DFT results

SrCaSn2O6 [No. 146]; a calculation of effective masses (r2SCAN on HSE06's structure, without spin-orbit coupling); lowest hole effective mass in any crystal direction 3.28 m_0; largest principal effective mass of holes 5.87 m_0; separation ΔE between the top valence band and the next lower band at the hole band edge 0.22 eV; smallest splitting between the lowest and next conduction bands near the conduction band minimum 3.39 eV; minimum splitting between the top two valence bands near the VBM 0.02 eV
half-Heusler LiAlSi; a calculation of effective masses (r2SCAN on HSE06's structure, without spin-orbit coupling); lowest hole effective mass in any crystal direction 0.25 m_0; largest principal effective mass of holes 0.25 m_0; separation ΔE between the top valence band and the next lower band at the hole band edge 0.00 eV; smallest splitting between the lowest and next conduction bands near the conduction band minimum 0.81 eV; minimum splitting between the top two valence bands near the VBM 0.00 eV; energy of the lowest opposite-spin conduction state above the conduction band minimum 0.00 eV